Calculated properties

When TaNbSi2 (space group Fm-3m) is calculated with PET-OMat-S (machine-learned potential), the formation energy is -0.13 eV/atom.
We ran TPSS on PdK₂Cl₄ (space group P4/mmm) (remark: doubtful: it includes the strain energy of another functional's geometry) and found that its formation energy is -1.39 eV/atom. As measured, it has a formation enthalpy of -1.621 eV/atom (298 K).
When TiAl2 (space group I4/mmm) is calculated with DFT (PBEsol), the formation energy is -0.26 eV/atom.
When SnCuSc (space group F4̄3m) is calculated with DFT (PBEsol), the formation energy is -0.59 eV/atom.